Calculated properties

crystal & space group & theory & result \\
\hline
SnRu$_{6}$Ti$_{5}$ & Immm & r2SCAN & states at Fermi level with spin-orbit coupling 0.12 per eV per atom \\
Cu$_{2}$K$_{2}$Cl$_{5}$ & Ima2 & r2SCAN+U+rVV10 & electrons per atom (filled shells, K 3p) 6.0; band centre from the Fermi level (filled shells, K 3p) -12.73 eV; electrons per atom (filled shells, Cu 3d) 9.6; band centre from the Fermi level (filled shells, Cu 3d) -2.83 eV; electrons per atom (filled shells, Cl 3p) 5.6; band centre from the Fermi level (filled shells, Cl 3p) -3.04 eV \\
GaPd$_{2}$Y$_{5}$ & I4/mcm & r2SCAN & resistivity times mean free path along worst axis 27.3 ×10⁻¹⁶ Ω m²; spin polarisation of current -5 % \\
Sr2CaIr & Pnma & r2SCAN & states at the Fermi level 0.48 per eV per atom \\
RbAg3Br6 & P1 & r2SCAN+rVV10 & electrons per atom (filled shells, Rb 4p) 6.0; band centre from the Fermi level (filled shells, Rb 4p) -9.77 eV; electrons per atom (filled shells, Ag 4d) 9.7; band centre from the Fermi level (filled shells, Ag 4d) -3.19 eV; electrons per atom (filled shells, Br 4p) 5.5; band centre from the Fermi level (filled shells, Br 4p) -2.21 eV \\
SnAgAsSe$_{3}$ & P2$_{1}$/m & r2SCAN+rVV10 & calculated least direct gap with spin-orbit coupling 0.66 eV \\
CoZr$_{2}$H$_{5}$ & P4/ncc & r2SCAN & interband ε2 (0.5 eV) 40; interband ε2 (0.75 eV) 30; interband ε2 (1 eV) 23; interband ε2 (1.25 eV) 21; interband ε2 (1.5 eV) 19; interband ε2 (2 eV) 18 \\
Ni$_{7}$Th$_{2}$ & R$\bar{3}$m & r2SCAN & mean Bader charge (Th) 1.48 e; mean Bader charge (Ni) -0.42 e \\